Crystal	Symmetry	Method	Remark	Result
SrPbNb2O8	C2/m	GGA-PBEsol	doubtful	hole mass (harmonic mean over directions) 1.846 m_e
Al4P3N	R3m, no. 160	GGA-PBEsol	-	hole mass (harmonic mean over directions) 0.352 m_e; shear modulus (Hill average) 44.14 GPa; Young's modulus (Hill average) 115.1 GPa; elastic constant C11 152.3 GPa; elastic constant C12 69.01 GPa
Sr2CdO3	Imm2	HSE06	doubtful	hole mass (harmonic mean over directions) 1.315 m_e
Ba3AsBr3	Pm-3m, no. 221	optB88-vdW	-	hole mass (harmonic mean over directions) 0.321 m_e; shear modulus (Hill average) 15.68 GPa; Young's modulus (Hill average) 40.56 GPa; elastic constant C11 82.24 GPa; elastic constant C12 7.92 GPa